Simulation summary

the reaction MoH2(EtCp)2* → MoH2(cyclo[C(CHCH3)CHCHCHCH])(EtCp)* + H* on Mo(110) precovered with 1.7 (EtCp) per nm² (1.75 nm² surface supercell) was studied in harmonic transition-state theory on r2SCAN+rVV10//rev-vdW-DF2 (remark: the same calculation in rev-vdW-DF2 missed its lab check on clean surfaces' barriers; may be too fast, as any rise to the separated fragments isn't counted), where its base-10 logarithm of the reaction probability per incident gas molecule at 300 °C, if not blocked by the layer equals 0.0.
the reaction Ru(cod)(CO)3* → Ru(cod)(CO)2* + CO* on Ru(0001) precovered with 10.1 H per nm² (1.59 nm² cell, cod: 1,5-cyclooctadiene) was studied in harmonic transition-state theory on rev-vdW-DF2 (remark: this method missed its lab check on clean surfaces' barriers; the search may have missed a lower arrangement of the layer; may be too fast, as any rise to the separated fragments isn't counted), where its base-10 logarithm of the reaction probability per incident gas molecule at 300 °C, if not blocked by the layer equals 0.0.
Within harmonic transition-state theory on RPBE//rev-vdW-DF2, the reaction Rh(acac)3* → Rh(CH3C(O)CHC(CH2)O)(acac)2* + H* on Rh(211) precovered with 5.6 Al per nm² (1.78 nm² cell, acac: acetylacetonate) (remark: may be too fast, as any rise to the separated fragments isn't counted) is found to have a log10 of the reaction probability per gas-surface collision at 300 °C of -14.1.
Within harmonic transition-state theory on rev-vdW-DF2, the HI* to H* + I* step over Si-terminated NbSi2(10-12) pre-covered by F at 7.8 per nm² (1.53 nm² surface supercell) (remark: this method missed its lab check on clean surfaces' barriers; the layer has a lower arrangement that the search missed; the barrier may be too high, as the path starts above the reactants' lowest state; the surface itself rearranges; counts from the reactant's rearranged layer; the top may be too high, as its layer is in a higher form than the reactant's; any barrier to entering the layer is left out) is found to have a base-10 logarithm of the reaction probability per incident gas molecule at 300 °C, if not blocked by the layer of -4.2.
the reaction CH3OH* → CH2OH* + H* on Ir(111) precovered with 3.9 CO per nm² (1.03 nm² cell) was studied in harmonic transition-state theory on rev-vdW-DF2 (remark: this method missed its lab check on clean surfaces' barriers; any barrier to entering the layer is left out), where its base-10 logarithm of the reaction probability per incident gas molecule at 300 °C, if not blocked by the layer equals -6.0.
Within harmonic transition-state theory on optB88-vdW//rev-vdW-DF2, the reaction SiI3OCH(CH2N(CH3)2)(CH3)* → dmap* + SiI3* on Ni/Si-terminated NiSi(010) (axes b < a < c) (dmap: 1-dimethylamino-2-propoxide) (remark: the same calculation in rev-vdW-DF2 missed its lab check on barriers; the path may rise further; it probably has a faster way to split; only an estimate, as no saddle converged) is found to have a log10 of the reaction probability per gas-surface collision at 300 °C of 0.0.
Within harmonic transition-state theory on rev-vdW-DF2, the reaction Si2Cl6* → SiCl2SiCl3* + Cl* on Co/Si-terminated CoSi(100) precovered with 2.6 CH2CHCH2 per nm² (1.17 nm² cell) (remark: this method missed its lab check on clean surfaces' barriers; may be too fast, as any rise to the separated fragments isn't counted) is found to have a base-10 logarithm of the reaction probability per incident gas molecule at 300 °C, if not blocked by the layer of 0.0.
the dissociation of MoF5* into MoF4* and F* on the Si-terminated (112) surface of tetragonal MoSi2 precovered with 14.5 F atoms/nm² (1.24 nm² surface supercell) was studied in harmonic transition-state theory on optB88-vdW//rev-vdW-DF2 (remark: the same calculation in rev-vdW-DF2 missed its lab check on clean surfaces' barriers; the layer has a lower arrangement that the search missed; the surface itself rearranges; counts from the reactant's rearranged layer; the top may be too high, as its layer is in a higher form than the reactant's; may include a further rebuilding of the surface; may be too fast, as any rise to the separated fragments isn't counted), where its base-10 logarithm of the reaction probability per incident gas molecule at 300 °C, if not blocked by the layer equals -12.9.
the reaction TiCl4* → TiCl3* + Cl* on Al-terminated γ-TiAl(110) precovered with 6.6 C2H5 per nm² (1.37 nm² surface supercell) was studied in harmonic transition-state theory on rev-vdW-DF2 (remark: this method missed its lab check on clean surfaces' barriers; the saddle has no imaginary mode on a rigid slab; the surface itself rearranges; the layer rearranges into a higher form than its reference, and a lower one may exist; may include a further rebuilding of the surface; may be too fast, as any rise to the separated fragments isn't counted), where its base-10 logarithm of the reaction probability per incident gas molecule at 300 °C, if not blocked by the layer equals -13.8.